Calculated properties

formula  symmetry  system  method  remark  result
trigonal B3N2P(11-20) surface  P3m1, #156  6.9 Å thick layer  PBEsol  -  surface energy 0.74 J/m²
Pd  Fm-3m  (110) surface, 7.0 Å film  PBE  -  density of states within about 0.2 eV of the Fermi level 2.317 states/eV per atom
rock-salt ThS(110) surface  -  10.0 Å thick layer  LDA  -  density of states within about 0.2 eV of the Fermi level 0.959 states/eV per atom
cubic CsRbAgSbCl6  F-43m, #216  arsenic substituting for antimony (As_Sb), 1 out of 4  vdW-DF-C09  -  substitution energy 0.50 eV
hexagonal Li6PtPb2  P-62m, #189  tin substituting for lead (Sn_Pb), 1 out of 6  PBEsol  doubtful  substitution energy -0.25 eV
diamond cubic Sn(111) surface  -  15.1 Å film with H-terminated surfaces  r²SCAN  -  surface energy relative to the bulk and H2 molecules 0.409 J/m²
tetragonal Hf5TiCr2N8  I4/mmm, #139  -  PBEsol  doubtful: a reported test of magnetic order or of stability may not show what is said of it  net moment 0.32 μB per atom
L12 Fe3Pt  Pm-3m  (111) surface, 6.5 Å film  PBEsol  -  net moment 2.28 μB per atom
orthorhombic PdS2  Pbca, #61  -  PBE+D3(BJ)  -  density of states within about 0.4 eV of the Fermi level 0.206 states/eV per atom
rhombohedral Si4C(11-20) surface  R3m, #160  5.2 Å thick layer  PET-OMat-S (machine-learned potential)  -  surface energy 0.97 J/m²
monoclinic GaAlO3  C2/m  (001) surface, 11.0 Å film  LDA  -  surface energy 2.37 J/m²
orthorhombic Cd4S3Se  Pmm2, #25  aluminum substituting for cadmium (Al_Cd) (next to 4 S), 1 out of 16  PBE  doubtful  substitution energy -0.24 eV
hexagonal SnSb  P6_3/mmc, #194  -  PBE  -  density of states within about 0.4 eV of the Fermi level 0.475 states/eV per atom
hexagonal HfNbN2(11-20) surface  P-6m2, #187  7.6 Å thick layer  PBE  -  mean distance to the nearest neighbour 2.126 Å; distance between the film's outermost nuclei 6.071 Å; shortest distance between two atoms 2.024 Å
hexagonal BN  P-6m2, #187  beryllium substituting for boron (Be_B) (site 1 of 2), 1 out of 18  rev-vdW-DF2  -  lattice constant a 2.526 Å; lattice constant c 6.451 Å; mean distance from the doped site to its 3 nearest neighbours 1.546 Å; change in volume per atom 0.797 %
rhombohedral SnP3  R-3m, #166  neutral phosphorus monovacancy (V_P), 32-site supercell  LDA  -  density of states within about 0.4 eV of the Fermi level 0.238 states/eV per atom
rhombohedral ReAg2Cl6  R-3, #148  2D form, 2L  HSE06@PBE  -  ionization potential 7.21 eV
monoclinic SnC3Si8  Cm, #8  -  PET-OMAD-S (machine-learned potential)  -  shear modulus (Hill average) 77.81 GPa; Young's modulus (Hill average) 193.2 GPa; highest zone-centre vibration of the computed cell 796.5 cm⁻¹; energy of mixing from SnSi2 and CSi2 in the Cm structure -31.11 meV/atom; Poisson's ratio (Hill average) 0.241; Vickers hardness (empirical estimate) 11.75 GPa
SnGe  P63/mmc  (10-10) surface, 10.1 Å film  LDA  -  mean distance to the nearest neighbour 2.768 Å; distance between the film's outermost nuclei 7.250 Å; shortest distance between two atoms 2.680 Å
Sr2HfTiO6  I4/m  -  PBEsol  without LO-TO splitting  top optical phonon 820 cm⁻¹
SnZnS2  -  sheet  PBE+D3(BJ)  doubtful  electron affinity 4.24 eV
orthorhombic WMoSi4  Cmmm, #65  neutral silicon monovacancy (V_Si) (next to 3 Mo, 5 Si and 2 W), 48-site supercell  LDA  -  mean outward shift of the defect site's first shell of neighbours -0.036 Å; largest shift of a host atom 0.138 Å
hexagonal close-packed Ni(0001) surface  -  14.3 Å thick layer  PBE  -  mean distance to the nearest neighbour 2.475 Å; distance between the film's outermost nuclei 12.21 Å; shortest distance between two atoms 2.470 Å
trigonal GeSi5(11-20) surface  P3m1, #156  7.8 Å film with H-terminated surfaces  HSE06@PBE  -  theoretical smallest direct gap 1.852 eV